| Formula | Space group | Method | Energy of mixing from CdHg3Se4 and CdHg3S4 in the P-43m structure [meV/atom] |
|---|---|---|---|
| CdHg<sub>3</sub>Se<sub>2</sub>S<sub>2</sub> | Cmm2 | mBEEF | 5.729 |
| CdHg<sub>3</sub>Se<sub>3</sub>S | R3m | GGA-PBEsol | 3.611 |